Q: What does r²SCAN+rVV10 with HSE06 band edges give for a Sb (0001) contact to 1L-SnS (remark: this method failed a lab check: a barrier's change between two contacts, against spectra)?
A: The electron barrier is 1.09 eV and the hole barrier is 1.05 eV.

Q: What does r²SCAN+rVV10 give for TaC (100)/MgCu2 (100)?
A: The work of separation is 2.24 J/m², the shortest distance across is 1.90 Å and the contact potential is -0.800 eV.

Task: estimate the r²SCAN+rVV10 with HSE06 band edges result for MgO (100) deposited on CaHBr (001).
Answer: valence offset (film less substrate) 0.863 eV and conduction offset (film less substrate) 2.40 eV

Task: estimate the r²SCAN+rVV10 with HSE06 band edges result for YB4 (100) on RuGa2 (001) (remark: this method failed a lab check: a barrier's change between two metals on one substrate).
Answer: electron barrier 0.806 eV and hole barrier -0.216 eV

Q: What does r²SCAN+rVV10 give for cubic LaAlO3 (100)/Cu3NbS4 (100)?
A: The work of separation is 1.21 J/m², the shortest distance across is 2.03 Å and the interface dipole is -1.88 eV.

Q: What does r²SCAN+rVV10 give for Na (110)/Ni3Se2 (01-12), fit 3?
A: The work of separation is 1.35 J/m², the shortest distance across is 2.88 Å and the contact potential is -1.93 eV.

Task: estimate the r²SCAN+rVV10 with HSE06 band edges result for CaZn2As2 (10-11) deposited on SrP (10-10).
Answer: valence offset (film less substrate) 0.0520 eV and conduction offset (film less substrate) 0.130 eV

Task: estimate the r²SCAN+rVV10 result for KO (110)/PrScO3 (001).
Answer: work of separation 0.905 J/m², shortest distance across 2.20 Å and interface dipole -2.52 eV

Q: What does r²SCAN+rVV10 give for AlTi4N3 (0001)/YAg (110), fit 2?
A: The work of separation is 3.12 J/m², the shortest distance across is 2.71 Å and the contact potential is 1.50 eV.

Task: estimate the r²SCAN+rVV10 result for β-W (111)/Fe3Al2Si3 (001).
Answer: shortest distance across 2.27 Å and interface dipole 0.0417 eV

Q: What does r²SCAN+rVV10 with HSE06 band edges give for 1L-HfNBr/1L-SnSe2?
A: The electron barrier from the lower sheet into the upper is 1.03 eV.

Task: estimate the r2SCAN result for BaMg3GeAs (space group C2/m) (non-spin-polarized).
Answer: density 3.78 g/cm³, cohesive energy 2.93 eV/atom and states at Fermi level 0.189 per eV per atom